First-principles data

carbon (#227), Be_C defect, charge 0, spin 1, about Cs symmetry, nucleus: C with 4 C at 1.50 to 1.55 Å, 1.5 Å from the atom with the most spin, mean of 2 alike, the higher in isotropic coupling's size of 2 such
functional: HSE06 hybrid DFT
isotropic ¹³C hyperfine coupling a: -5.31 MHz
axial ¹³C hyperfine coupling b (A∥ = a + 2b): 1.43 MHz
net spin on the atom (in its Voronoi cell): 0.009 electrons
net s spin on the atom (in its PAW sphere): -0.001 electrons
net p spin on the atom (in its PAW sphere): 0.003 electrons

4H-silicon carbide (#186), Nb_Si defect, 4H polytype, charge -1, spin 1, on the quasi-cubic site of Si, about C3v symmetry, nucleus: C with 3 Si at 1.85 Å and 1 Nb at 2.23 Å, 2.23 Å from the atom with the most spin
functional: PBEsol on HSE06 geometries
isotropic ¹³C hyperfine coupling a: -9.74 MHz
axial ¹³C hyperfine coupling b (A∥ = a + 2b): -0.09 MHz
net spin on the atom (in its Voronoi cell): 0.047 electrons